Simulation summary

Calculations on BaSrLaNbO6 (space group P222) with r²SCAN shifted to the HSE06 gap yield a threshold energy for direct absorption of 1 per micrometer of 4.90 eV, a calculated energy difference ΔE (absorption onset minus band gap) of 0.25 eV, a threshold energy for direct absorption of 10 per micrometer of 5.35 eV, an α at 589 nm (direct transitions only) of 0.00 per μm and an ideal solar cell efficiency for a 0.5 μm thick absorber with direct absorption only of 0.0 %.